According to HSE06, Ge on Al's site next to Ti on Al's site in wurtzite AlN (space group P63mc) (charge +1, spin 1/2, about Cs symmetry, nucleus: Ti with 4 N at 1.95 to 2.11 Å, part of the defect and with the most spin) (remark: transition-metal guests' couplings missed their lab check; the orbital term is left out, and may be large) has a ⁴⁷Ti anisotropic hyperfine coupling b (A∥ = a + 2b) of 15.6 MHz.
At the HSE06 level, Si on Zr's site next to Ti on Zr's site in monoclinic ZrO2 (space group P21/c) (charge -1, spin 1/2, about C1 symmetry, nucleus: Ti with 7 O at 2.01 to 2.37 Å and 1 Si at 2.84 Å, part of the defect and with the most spin) (remark: transition-metal guests' couplings missed their lab check; the orbital term is left out, and may be large) shows a ⁴⁷Ti anisotropic hyperfine coupling b (A∥ = a + 2b) of 16.7 MHz.
According to PBEsol on HSE06 geometries, Ti on Hf's site next to interstitial H in HfZrO4 (space group Pc) (polar orthorhombic phase, Hf and Zr in alternate (001) planes, charge 0, spin 1/2, about C1 symmetry, nucleus: Ti with 7 O at 2.08 to 2.36 Å and 1 H at 2.30 Å, part of the defect and with the most spin) (remark: transition-metal guests' couplings missed their lab check; the orbital term is left out, and may be large) has a ⁴⁷Ti anisotropic hyperfine coupling b (A∥ = a + 2b) of 15.4 MHz.
According to DD-PBE0 on HSE06 geometries, W on Ti's site in rutile TiO2 (space group P42/mnm) (charge 0, spin 1, about Cs symmetry, nucleus: Ti with 6 O at 1.88 to 2.01 Å, 2.89 Å from the atom with the most spin) (remark: hardly checked against measurements for such a metal; the orbital term is left out, and may be large) has a ⁴⁷Ti anisotropic hyperfine coupling b (A∥ = a + 2b) of -0.71 MHz.